Computed values

Calculations on GeAlGaO4 (space group No. 9) with r2SCAN meta-GGA yield a harmonic average of the effective mass of holes over crystal directions of 2.090 m0, a highest phonon frequency at q = 0 for the cell used in the calculation of 963.5 cm-1 and a GeGa2O4–GeAl2O4 mixing energy (Ama2 endmembers as reference) of 2.464 meV/atom. With rVV10, we obtain for Hf4TiS6Se4 (space group No. 156) (remark: doubtful: the gap is so narrow that the bands may be inverted) a harmonic average of the effective mass of holes over crystal directions of 0.179 m0. With r2SCAN meta-GGA, we obtain for Li2BaSnTe2Se2 (space group No. 42) a harmonic average of the effective mass of holes over crystal directions of 0.683 m0, a G_H of 14.33 GPa, a polycrystalline Young's modulus (Hill) of 36.70 GPa, a Poisson's ratio from the Hill-averaged bulk and shear moduli of 0.281 and a polycrystalline longitudinal sound velocity of 3.181 km s⁻¹. Calculations on Al3GaTe2SeS (space group Cm) with DFT-LDA yield a harmonic average of the effective mass of holes over crystal directions of 0.482 m0. Calculations on PbHg2MgTe2S2 (space group C2) with DFT (PBEsol) (remark: doubtful) yield a harmonic average of the effective mass of holes over crystal directions of 1.653 m0. Calculations on HgTl2SnI4 (space group No. 12) with DFT (PBEsol) yield a harmonic average of the effective mass of holes over crystal directions of 0.464 m0, a G_H of 7.30 GPa, a polycrystalline Young's modulus (Hill) of 19.20 GPa, a Poisson's ratio from the Hill-averaged bulk and shear moduli of 0.315, a polycrystalline longitudinal sound velocity of 1.967 km s⁻¹ and a transverse acoustic velocity v_T in polycrystalline form of 1.023 km s⁻¹. With DFT (PBEsol), we obtain for TlCdInI6 (space group No. 149) a harmonic average of the effective mass of holes over crystal directions of 0.672 m0, a G_H of 5.70 GPa, a polycrystalline Young's modulus (Hill) of 15.29 GPa, an elastic stiffness c11 of 30.85 GPa, an elastic stiffness c12 of 16.59 GPa and an elastic stiffness c13 of 11.60 GPa. With DFT (PBEsol), we obtain for MgCa2F6 (space group No. 162) a harmonic average of the effective mass of holes over crystal directions of 2.131 m0, a G_H of 36.23 GPa, a polycrystalline Young's modulus (Hill) of 93.91 GPa, an elastic stiffness c11 of 138.6 GPa and an elastic stiffness c12 of 62.63 GPa. Calculations on KInSe2 (space group No. 119) with AK13 yield a harmonic average of the effective mass of holes over crystal directions of 1.442 m0. With r²SCAN+D3(BJ)-ATM+SOC, we obtain for Cs3Ag3Sb2 (space group No. 166) a harmonic average of the effective mass of holes over crystal directions of 0.812 m0. Calculations on Sr2ZrSnO6 (space group No. 6) with DFT-LDA (remark: doubtful) yield a harmonic average of the effective mass of holes over crystal directions of 3.870 m0. With TASK, we obtain for CaSiPAs (space group No. 24) a harmonic average of the effective mass of holes over crystal directions of 0.414 m0. Calculations on Rb2MgI4 (space group No. 139) with DFT-LDA yield a harmonic average of the effective mass of holes over crystal directions of 1.384 m0. Calculations on SrGaAlTe4 (space group No. 125) with r²SCAN+D3(BJ) yield a harmonic average of the effective mass of holes over crystal directions of 0.287 m0. With DFT (PBEsol), we obtain for Mg3ZnSe4 (space group No. 65) (remark: doubtful) a harmonic average of the effective mass of holes over crystal directions of 0.551 m0. With DFT-LDA, we obtain for RbKCu2Se2 (space group No. 164) a harmonic average of the effective mass of holes over crystal directions of 0.175 m0.